## BiPt2Sc2 (space group No. 127)
r²SCAN results
absolute value of the nuclear quadrupole coupling constant of bismuth: 80.3 MHz
Bi NQR frequency ν_NQR (highest line): 13.4 MHz

## Nb2CuSe4S2 (space group No. 12)
r2SCAN+rVV10 results
absolute value of the nuclear quadrupole coupling constant of niobium: 39.9 MHz
Nb NQR frequency ν_NQR (highest line): 6.49 MHz
electric field gradient Vzz at S: 6.36 ×10²¹ V/m²
EFG asymmetry (S): 0.17
absolute value of the nuclear quadrupole coupling constant of sulfur: 10.7 MHz
S NQR frequency ν_NQR (highest line): 5.36 MHz

## ScNiIr (space group Imma)
r²SCAN results
absolute value of the nuclear quadrupole coupling constant of nickel: 10.1 MHz
Ni NQR frequency ν_NQR (highest line): 5.06 MHz

## La2Ba2Se5 (space group No. 64)
r2SCAN+rVV10 results
absolute value of the nuclear quadrupole coupling constant of lanthanum: 7.81 MHz
La NQR frequency ν_NQR (highest line): 1.63 MHz

## C4H4MnN8O2 (space group No. 14)
r2SCAN+rVV10 results
absolute value of the nuclear quadrupole coupling constant of oxygen: 15.8 MHz
O NQR frequency ν_NQR (highest line): 4.51 MHz

## Mn5NbSc2B2 (space group No. 127)
r²SCAN results
absolute value of the nuclear quadrupole coupling constant of niobium: 5.69 MHz
Nb NQR frequency ν_NQR (highest line): 0.948 MHz
electric field gradient Vzz at B: -0.37 ×10²¹ V/m²
EFG asymmetry (B): 0.01
absolute value of the nuclear quadrupole coupling constant of boron: 0.362 MHz
B NQR frequency ν_NQR (highest line): 0.181 MHz

## Co2NiF6 (space group No. 136)
r2SCAN+U results
absolute value of the nuclear quadrupole coupling constant of cobalt: 100 MHz
Co NQR frequency ν_NQR (highest line): 21.5 MHz

## VMgP2O7 (space group No. 5)
r2SCAN+U results
absolute value of the nuclear quadrupole coupling constant of vanadium: 4.11 MHz
V NQR frequency ν_NQR (highest line): 0.879 MHz
electric field gradient Vzz at P: 6.66 ×10²¹ V/m²
EFG asymmetry (P): 0.05

## Mg2Ca2GeSi (space group No. 187)
r²SCAN results
absolute value of the nuclear quadrupole coupling constant of germanium: 16.8 MHz
Ge NQR frequency ν_NQR (highest line): 2.80 MHz
electric field gradient Vzz at Si: 1.27 ×10²¹ V/m²
EFG asymmetry (Si): 0.00

## AlGa2Zn (space group No. 123)
r²SCAN results
absolute value of the nuclear quadrupole coupling constant of gallium: 6.34 MHz
Ga NQR frequency ν_NQR (highest line): 3.17 MHz
electric field gradient Vzz at Al: 0.44 ×10²¹ V/m²
EFG asymmetry (Al): 0.00
absolute value of the nuclear quadrupole coupling constant of aluminum: 1.57 MHz
Al NQR frequency ν_NQR (highest line): 0.470 MHz

## NH4La(C2O4)2 (space group No. 14)
r2SCAN+rVV10 results
absolute value of the nuclear quadrupole coupling constant of lanthanum: 48.4 MHz
La NQR frequency ν_NQR (highest line): 10.3 MHz

## CrIn2F6 (space group No. 2)
r2SCAN+U results
absolute value of the nuclear quadrupole coupling constant of chromium: 13.4 MHz
Cr NQR frequency ν_NQR (highest line): 7.04 MHz